Calculated properties

We ran r²SCAN on Mg_Mn (site 1 of 2) in hexagonal Mn2 W1 (P6_3/mmc) (sublattice concentration 1/24) and found that its electronic density of states near the Fermi level (within about 0.4 eV) is 1.208 states/eV per atom.

We ran r²SCAN on SrCa3Ag3Pd (Pmm2) (remark: doubtful) and found that its energy of mixing ΔE_mix (reference states: SrCa3Pd4 and SrCa3Ag4, both in space group P4/mmm) is -3.323 meV/atom.

When Au_Ag (11-fold site) in hexagonal Ag6 Al4 Y1 (P-6m2) (sublattice concentration 1/18) is calculated with r²SCAN, the lattice parameter a is 7.390 Å, the c-axis lattice parameter is 4.226 Å, the average bond length at the dopant site (11 nearest neighbors) is 2.879 Å and the per-atom volume change ΔV/V0 is -0.092 %.

When tetragonal Ag1 Au2 Ba4 Cu1 O8 (I4/mmm) is calculated with LDA, the electronic density of states near the Fermi level (within about 0.4 eV) is 0.742 states/eV per atom.

When Pd_Se (site 3 of 3) in monoclinic Hf1 Se3 (P2_1/m) (sublattice concentration 1/24) is calculated with LDA (remark: doubtful: it includes the strain energy of another functional's geometry), the energy of substitution is 2.17 eV.

We ran HSE12s on the (110) surface plane of tetragonal Cr1 Mn1 Ti1 V1 (P4mm) (film 4.1 angstroms in thickness) (remark: doubtful: a missing or small moment may come from starting with too little spin, or none) and found that its electronic density of states near the Fermi level (within about 0.2 eV) is 0.941 states/eV per atom.

We ran r²SCAN on Mn2Cr3WB8 (C2) and found that its magnetization M is 0.48 μB per atom.

When orthorhombic As1 Ni2 P1 Yb1 (Fmm2) is calculated with MACE-MPA-0 (machine-learned potential), the bulk modulus B0 is 108 GPa.